## In₄GaP₂As₃ in No. 8, V_In⁰ (site 4 of 4), 30-atom cell
DFT (PBE) results
remark: doubtful: the moment doesn't fit the electron count, so bands are partly filled on this k-mesh
net spin moment of the cell: 0.556 μB
largest spin moment on one atom: 0.103 μB

## GaS, Si_Ga in a sheet, 1 in 18
DFT (PBEsol) results
remark: doubtful
net spin moment of the cell: 0.499 μB
largest spin moment on one atom: 0.013 μB